Calculated properties

CsCd(NO3)Cl2 (P63/mmc), (11-20) surface
functional: r²SCAN+rVV10
electron affinity χ from a semilocal functional: 3.32 eV
semilocal IP: 7.40 eV